First-principles data

Formula	Symmetry	Case	Functional	Remark	Energy of formation [eV]
Rb4STe	R-3m, rhombohedral	neutral vacant rubidium site (4-fold site), 24-atom cell, μi = μi(pure element)	SevenNet-0 (machine-learned potential)	-	1.88
W3MoSi8	P2/m, monoclinic	neutral carbon interstitial, 24-atom cell, μi = μi(pure element)	MACE-MPA-0 (machine-learned potential)	-	3.88
half-Heusler NiMnSb	F-43m	neutral Sb vacancy, 24-atom cell, from the pure elements	DFT-PBEsol	-	4.22
iron monoaluminide	Pm-3m, cubic	neutral vacant aluminum site, supercell of 32 atoms, under iron-rich conditions	DFT-PBE	-	1.71
MoSeTe	P-6m2, hexagonal	neutral selenium on the molybdenum site (next to 6 Se), 24-atom cell, μi = μi(pure element)	rev-vdW-DF2	doubtful: it includes the strain energy of another functional's geometry	4.46
Ge3Si3N8	R3, rhombohedral	neutral vacant nitrogen site (next to 1 Ge and 2 Si), 28-atom cell, μi = μi(pure element)	LAK	doubtful: it includes the strain energy of another functional's geometry	4.40
Zn3S2Se	P3m1, trigonal	neutral vacant selenium site (site 1 of 2), 36-atom cell, μi = μi(pure element)	DFT-r2SCAN	-	3.63
Al3AsSb2	P3m1, trigonal	neutral vacant aluminum site (site 3 of 6), 48-atom cell, μi = μi(pure element)	DFT-PBE	doubtful	2.39
L12 AuCu3	-	neutral nitrogen interstitial, supercell of 32 atoms, under gold-rich conditions	PET-MAD-S 1.6 (machine-learned potential)	-	1.50
Ti2HfCN2	Imm2, orthorhombic	neutral vacant titanium site (site 2 of 2), 30-atom cell, μi = μi(pure element)	PET-OMat-S (machine-learned potential)	-	4.16
PdAu	R-3m	neutral Pd-on-Au antisite, under -0.5% of biaxial strain in the (0001) plane ({111} on the underlying cubic axes), 32-atom cell, Pd-rich	PET-OMat-S (machine-learned potential)	-	-0.15
Sr3Mg3N4	P2/m, monoclinic	neutral hydrogen interstitial, 30-atom cell, μi = μi(pure element)	PET-OMat-S (machine-learned potential)	-	-0.75